Calculated properties

| Formula | System | Functional | Remark | Result |
|---|---|---|---|---|
| amorphous 2:3:1 indium-gallium-zinc oxide | In atom (bonded to 5 O; 3.39 Å from the defect) at interstitial H (charge -1; as H on metal; nearest metals In at 1.9 Å, In at 2.0 Å, Ga at 3.0 Å, Ga at 3.2 Å and In at 3.4 Å) | r²SCAN | such values missed their lab check, which had only other elements; a learned potential made the glass; the structure isn't a minimum in HSE06; usually not the lowest form at this charge | ¹¹⁵In quadrupolar coupling constant C_Q 211 MHz; asymmetry parameter of the nuclear quadrupole interaction 0.77 |
| amorphous 3:1:1 indium-gallium-zinc oxide | In atom (bonded to 6 O; to 5 O without the defect; 2.91 Å from the defect) at interstitial H (charge -1; as a hydroxyl; nearest metals Zn at 2.4 Å, Zn at 2.7 Å, In at 2.7 Å, In at 2.9 Å and In at 2.9 Å) | LAK on r2SCAN geometries | such values missed their lab check, which had only other elements; a learned potential made the glass; metals trap two of the electrons, and in HSE06 such forms are almost never as stable as charge +1; includes a lasting rearrangement of the glass; the sign means little, as η is near 1 | ¹¹⁵In quadrupolar coupling constant C_Q -212 MHz |
| amorphous In-Zn mixed oxide with a molar In-to-Zn ratio of 1:3 | In atom (bonded to 5 O; 2.78 Å from the defect) at interstitial H (charge -1; as a hydroxyl; nearest metals Zn at 2.3 Å, Zn at 2.4 Å, Zn at 2.5 Å, Zn at 2.5 Å and Zn at 2.5 Å) | HSE06 on r2SCAN geometries | such values missed their lab check, which had only other elements; a learned potential made the glass; it may ionize in a larger cell; metals trap two of the electrons, and in HSE06 such forms are almost never as stable as charge +1 | ¹¹⁵In quadrupolar coupling constant C_Q 373 MHz |
| amorphous 1:3:6 indium-gallium-zinc oxide | In atom (bonded to 5 O; 2.55 Å from the defect) at interstitial H (charge -1; as a hydroxyl; nearest metals Zn at 2.4 Å, In at 2.6 Å, Ga at 2.6 Å, Ga at 2.6 Å and Zn at 2.7 Å) | r²SCAN | such values missed their lab check, which had only other elements; a learned potential made the glass; metals trap two of the electrons, and in HSE06 such forms are almost never as stable as charge +1 | ¹¹⁵In quadrupolar coupling constant C_Q 147 MHz; asymmetry parameter of the nuclear quadrupole interaction 0.28 |
| amorphous 2:1:3 indium-gallium-zinc oxide | In atom (bonded to 6 O; 3.98 Å from the defect) at an O vacancy holding one H (charge -1; as H on metal; the missing O was bonded to 2 In and 1 Ga; nearest metals In at 1.9 Å, Ga at 1.9 Å, In at 2.4 Å, Zn at 2.6 Å and Zn at 3.3 Å) | HSE06 on r2SCAN geometries | such values missed their lab check, which had only other elements; a learned potential made the glass; it may ionize in a larger cell; metals trap two of the electrons, and in HSE06 such forms are almost never as stable as charge +1; the sign means little, as η is near 1 | ¹¹⁵In quadrupolar coupling constant C_Q -345 MHz |
| amorphous In-Zn mixed oxide with a molar In-to-Zn ratio of 2:1 | In atom (bonded to 5 O; 2.48 Å from the defect) at an O vacancy holding one H (charge -1; as H on metal; the missing O was bonded to 2 In and 2 Zn; nearest metals Zn at 2.1 Å, Zn at 2.2 Å, In at 2.5 Å, In at 2.5 Å and In at 3.2 Å) | HSE06 on r2SCAN geometries | such values missed their lab check, which had only other elements; a learned potential made the glass; the structure isn't a minimum in HSE06; it may ionize in a larger cell; metals trap two of the electrons, and in HSE06 such forms are almost never as stable as charge +1; includes a lasting rearrangement of the glass | ¹¹⁵In quadrupolar coupling constant C_Q 424 MHz |
| amorphous In-Zn mixed oxide with a molar In-to-Zn ratio of 5:1 | In atom (with a share of the trapped electrons; neighbours O at 2.09, 2.10, 2.12 and 2.22 Å; nearest metal In at 2.90 Å; 1.9 Å from the defect) at an O vacancy (charge 0; the missing O was bonded to 4 In; nearest metals In at 1.9 Å, In at 1.9 Å, In at 2.3 Å, In at 2.4 Å and In at 3.8 Å) | HSE06 on r2SCAN geometries | such values missed their lab check, which had only other elements; a learned potential made the glass; it may ionize in a larger cell | ¹¹⁵In quadrupolar coupling constant C_Q -83 MHz; asymmetry parameter of the nuclear quadrupole interaction 0.81 |
| amorphous In-Ga-Zn oxide (In:Ga:Zn = 3:2:1) | In atom (bonded to 5 O; 3.50 Å from the defect) at an O vacancy (charge 0; the missing O was bonded to 3 In; nearest metals In at 1.9 Å, In at 1.9 Å, In at 2.5 Å, In at 3.0 Å and Ga at 3.4 Å) | r²SCAN | such values missed their lab check, which had only other elements; a learned potential made the glass | ¹¹⁵In quadrupolar coupling constant C_Q 114 MHz; asymmetry parameter of the nuclear quadrupole interaction 0.84 |
| amorphous In-Ga mixed oxide with a molar In-to-Ga ratio of 2:1 | In atom (bonded to 5 O; to 6 O without the defect; 2.39 Å from the defect) at an O vacancy (charge +2; the missing O was bonded to 3 In and 1 Ga; nearest metals In at 2.4 Å, Ga at 2.5 Å, In at 2.5 Å, In at 2.6 Å and Ga at 3.3 Å) | HSE06 on r2SCAN geometries | such values missed their lab check, which had only other elements; a learned potential made the glass; includes a lasting rearrangement of the glass | ¹¹⁵In quadrupolar coupling constant C_Q 380 MHz |
| amorphous InGaZnO4 generated with a cooling rate of 3 K/ps | In atom (bonded to 5 O; to 6 O without the defect; 1.96 Å from the defect) at an O vacancy with one H 2.9 Å away (charge -1; as H on metal; the missing O was bonded to 3 In; the metals nearest to the vacant site are In at 1.9 Å, In at 1.9 Å, In at 2.0 Å, Zn at 2.9 Å and Ga at 3.5 Å) | r²SCAN | such values missed their lab check, which had only other elements; a learned potential made the glass; metals trap two of the electrons, and in HSE06 such forms are almost never as stable as charge +1; includes a lasting rearrangement of the glass | ¹¹⁵In quadrupolar coupling constant C_Q -141 MHz; asymmetry parameter of the nuclear quadrupole interaction 0.81 |
| amorphous In-Ga mixed oxide with a molar In-to-Ga ratio of 1:1 | In atom (bonded to 5 O; 3.95 Å from the defect) at interstitial H (charge -1; as H on metal; nearest metals Ga at 1.5 Å, Ga at 2.6 Å, Ga at 2.9 Å, In at 2.9 Å and Ga at 3.0 Å) | HSE06 on r2SCAN geometries | such values missed their lab check, which had only other elements; a learned potential made the glass; usually not the lowest form at this charge; includes a lasting rearrangement of the glass | ¹¹⁵In quadrupolar coupling constant C_Q 190 MHz |
| amorphous In2O3 | In atom (bonded to 5 O at 2.05 to 2.17 Å), defect-free, quenched sample 6 | LAK on r2SCAN geometries | such values missed their lab check, which had only other elements; a learned potential made the glass | ¹¹⁵In quadrupolar coupling constant C_Q -215 MHz |
| amorphous In-Ga mixed oxide with a molar In-to-Ga ratio of 3:1 | In atom (bonded to 5 O and 1 H; to 5 O without the defect; 2.09 Å from the defect) at an O vacancy with one H 2.6 Å away (charge -1; as H on metal; the missing O was bonded to 3 In; the metals nearest to the vacant site are In at 1.6 Å, In at 2.2 Å, In at 2.5 Å, In at 2.8 Å and Ga at 3.0 Å) | r²SCAN | such values missed their lab check, which had only other elements; a learned potential made the glass; it may ionize in a larger cell; metals trap two of the electrons, and in HSE06 such forms are almost never as stable as charge +1 | ¹¹⁵In quadrupolar coupling constant C_Q 201 MHz; asymmetry parameter of the nuclear quadrupole interaction 0.85 |
| amorphous In-Zn mixed oxide with a molar In-to-Zn ratio of 1:2 | In atom (bonded to 5 O; 2.95 Å from the defect) at an O vacancy (charge +2; the missing O was bonded to 2 In and 2 Zn; nearest metals Zn at 2.3 Å, Zn at 2.3 Å, In at 2.7 Å, In at 3.0 Å and Zn at 3.0 Å) | r²SCAN | such values missed their lab check, which had only other elements; a learned potential made the glass | ¹¹⁵In quadrupolar coupling constant C_Q -146 MHz; asymmetry parameter of the nuclear quadrupole interaction 0.75 |
| amorphous 5:1:3 indium-gallium-zinc oxide | In atom (bonded to 5 O at 2.07 to 2.29 Å) (the higher in coupling of 2 such), defect-free quenched configuration #6 | LAK on r2SCAN geometries | such values missed their lab check, which had only other elements; a learned potential made the glass | ¹¹⁵In quadrupolar coupling constant C_Q 194 MHz |
| amorphous 4:1:1 indium-gallium-zinc oxide | In atom (bonded to 5 O; 3.45 Å from the defect) at interstitial H (charge -1; as H on metal; nearest metals Ga at 1.6 Å, Zn at 1.8 Å, In at 2.5 Å, Zn at 2.7 Å and Ga at 3.1 Å) | LAK on r2SCAN geometries | such values missed their lab check, which had only other elements; a learned potential made the glass; usually not the lowest form at this charge; includes a lasting rearrangement of the glass; the sign means little, as η is near 1 | ¹¹⁵In quadrupolar coupling constant C_Q 182 MHz |
| amorphous In-Ga oxide (In:Ga = 1:2) | In atom (bonded to 6 O; 3.87 Å from the defect) at an O vacancy (charge 0; the missing O was bonded to 1 In and 3 Ga; nearest metals Ga at 1.6 Å, Ga at 1.7 Å, Ga at 2.3 Å, In at 2.7 Å and Ga at 3.2 Å) | HSE06 on r2SCAN geometries | such values missed their lab check, which had only other elements; a learned potential made the glass; the sign means little, as η is near 1 | ¹¹⁵In quadrupolar coupling constant C_Q -111 MHz |
| amorphous In-Ga mixed oxide with a molar In-to-Ga ratio of 1:5 | In atom (bonded to 4 O and 1 H; to 5 O without the defect; 1.80 Å from the defect) at interstitial H (charge -1; as H on metal; nearest metals Ga at 1.7 Å, In at 1.8 Å, Ga at 2.3 Å, In at 2.8 Å and Ga at 3.6 Å) | LAK on r2SCAN geometries | such values missed their lab check, which had only other elements; a learned potential made the glass; usually not the lowest form at this charge | ¹¹⁵In quadrupolar coupling constant C_Q -243 MHz |
| amorphous 1:2:1 indium-gallium-zinc oxide | In atom (bonded to 5 O; 3.38 Å from the defect) at interstitial H (charge -1; as a hydroxyl; nearest metals Ga at 2.4 Å, Ga at 2.4 Å, In at 2.8 Å, Ga at 2.9 Å and Ga at 3.0 Å) | LAK on r2SCAN geometries | such values missed their lab check, which had only other elements; a learned potential made the glass; it may ionize in a larger cell; metals trap two of the electrons, and in HSE06 such forms are almost never as stable as charge +1; includes a lasting rearrangement of the glass | ¹¹⁵In quadrupolar coupling constant C_Q -295 MHz |
| amorphous In-Zn mixed oxide with a molar In-to-Zn ratio of 1:1 | In atom (bonded to 6 O at 2.12 to 2.36 Å), defect-free quenched configuration #6 | LAK on r2SCAN geometries | such values missed their lab check, which had only other elements; a learned potential made the glass | ¹¹⁵In quadrupolar coupling constant C_Q 181 MHz |
| amorphous 3:1:2 indium-gallium-zinc oxide | In atom (bonded to 5 O; 3.62 Å from the defect) at an O vacancy (charge +2; the missing O was bonded to 2 In and 1 Zn; nearest metals Zn at 2.2 Å, In at 2.3 Å, In at 2.4 Å, Zn at 2.7 Å and In at 3.0 Å) | r²SCAN | such values missed their lab check, which had only other elements; a learned potential made the glass; includes a lasting rearrangement of the glass | ¹¹⁵In quadrupolar coupling constant C_Q -113 MHz; asymmetry parameter of the nuclear quadrupole interaction 0.83 |
| amorphous 10:1:1 indium-gallium-zinc oxide | In atom (bonded to 6 O; 3.12 Å from the defect) at interstitial H (charge +1; as a hydroxyl; nearest metals In at 2.5 Å, In at 2.6 Å, In at 2.6 Å, In at 2.8 Å and In at 3.1 Å) | HSE06 on r2SCAN geometries | such values missed their lab check, which had only other elements; a learned potential made the glass; includes a lasting rearrangement of the glass; the sign means little, as η is near 1 | ¹¹⁵In quadrupolar coupling constant C_Q -176 MHz |
| amorphous 2:1:1 indium-gallium-zinc oxide | In atom (bonded to 5 O; 3.92 Å from the defect) at an O vacancy (charge 0; the missing O was bonded to 1 In and 2 Ga; nearest metals Ga at 1.1 Å, Ga at 1.7 Å, In at 2.6 Å, In at 3.0 Å and Zn at 3.3 Å) | r²SCAN | such values missed their lab check, which had only other elements; a learned potential made the glass | ¹¹⁵In quadrupolar coupling constant C_Q -77 MHz; asymmetry parameter of the nuclear quadrupole interaction 0.62 |